Simulation summary

In3AlP2Sb2 (Pm), Se substituting for P (next to 1 Al and 3 In), 1 in 8 by mBEEF (remark: doubtful: it includes the strain energy of another functional's geometry) → substitution energy 0.48 eV
magnesium mercury telluride MgHg2Te3 (No. 44) by TASK → calculated electronic band gap 1.02 eV
palladium boride Pd3B (No. 182) by DFT-PBEsol → average DOS within approximately ±0.4 eV of the Fermi level 0.366 states/eV per atom, isotropic shear modulus μ (Hill approximation) 52.08 GPa, aggregate Young's modulus Y (VRH) 143.9 GPa, C11 271.6 GPa, C12 178.3 GPa, C13 167.7 GPa
ZrPt4HgAu3 (Fmm2) by DFT-PBEsol → calculated electronic band gap 0.00 eV
mitrofanovite Pt3Te4, Ir-on-Pt substitution (next to 3 Pt and 3 Te), 8.33% Ir-doped by DFT-r2SCAN (remark: doubtful) → c-axis lattice parameter 36.96 Å
CaLaAgSe3 (P21/m), (010) surface, 8.3 Å film by DFT-r2SCAN → ionization energy 6.01 eV
CaF2 (calcium fluoride) (No. 225), Nb-on-Ca substitution, 12.5% Nb-doped by DFT-r2SCAN → lattice parameter along the a axis 5.419 Å, mean dopant–neighbour distance over the 8 closest atoms 2.317 Å, volume change per atom -1.089 %
iron gallium silicide Fe6GaSi (No. 123), In-on-Ga substitution, 1/4 substitution by DFT-PBEsol → lattice parameter along the a axis 3.972 Å, c-axis lattice parameter 5.665 Å, mean dopant–neighbour distance over the 8 closest atoms 2.540 Å, volume change per atom 1.845 %
francium lead fluoride FrPbF3 (No. 161) by DFT-PBEsol → calculated width of the largest electronic gap close to EF 3.014 eV, calculated HOMO-LUMO gap 3.014 eV
CdGePAs (No. 9), Si-on-P substitution, 1/8 substitution by DFT-r2SCAN → substitution energy 1.50 eV
CoNi2Al4 (R-3m), Au substituting for Ni, 1 in 8 by DFT-HSE06 → substitution energy 0.97 eV
titanium aluminum carbide 312 MAX phase, Fe-on-Al substitution, 1/8 substitution by r2SCAN+rVV10 → substitution energy 1.94 eV
V-Ir-Al compound VIr2Al8 (No. 71), Si-on-Al substitution (next to 7 Al, 3 Ir and 1 V), 1/32 substitution by DFT-r2SCAN → average DOS within approximately ±0.4 eV of the Fermi level 0.173 states/eV per atom
SiGe (No. 69), (0 1 0) surface plane, H-passivated thin film, t = 14.3 Å by r2SCAN+SOC → calculated electronic band gap 0.61 eV [experimental value: Si0.5Ge0.5 (alloy, amorphous): optical gap = 1.43 eV (film, hydrogenated a-Si,Ge:H, about 50 at.% Ge, magnetron sputtered, Tauc plot)]
Pd5Au2Zn2 (C2/m), neutral Zn vacancy, 36-atom cell by DFT-r2SCAN → average outward movement of the atoms coordinating the defect site -0.024 Å, largest displacement of a host atom 0.088 Å
RhPt2Cu2Ni3 (C2/m) by HISS (remark: doubtful: it includes the strain energy of another functional's geometry) → ΔH_mix relative to RhPt2Cu5 (I4/mmm) and RhPt2Ni5 (I4/mmm) 275.0 meV atom⁻¹